Computed values

Task: estimate the r2SCAN-D4//ωB97X-D3(BJ) result for the gas-phase dissociative electron attachment e⁻ + Hthd → (CH3)3CC(OH)CHCO + tBu⁻ (parent molecule: 2,2,6,6-tetramethyl-3,5-heptanedione (enol)) (remark: not checked against measurements).
Answer: thermochemical threshold energy at 0 K 3.46 eV

Task: estimate the B2GP-PLYP-D3(BJ)//ωB97X-D3(BJ) result for the gas-phase dissociative ionization e⁻ + hmds → (CH3)2SiNSi(CH3)3 + CH3⁺ + 2 e⁻ (parent molecule: bis(trimethylsilyl)aminyl radical) (remark: not checked against measurements).
Answer: thermochemical threshold energy at 0 K 11.24 eV

Task: estimate the PBE0-D3(BJ)//ωB97X-D3(BJ) result for the gas-phase dissociative electron attachment e⁻ + In(O)Me → InMe + O⁻ (remark: not checked against measurements).
Answer: thermochemical threshold energy at 0 K 1.92 eV

Q: What does ωB97M-V//ωB97X-D3(BJ) give for electron-impact ion-pair formation from gas-phase CF2Br2 giving CFBr2⁺ and F⁻ (remark: not checked against measurements)?
A: The thermochemical threshold energy at 0 K is 9.49 eV.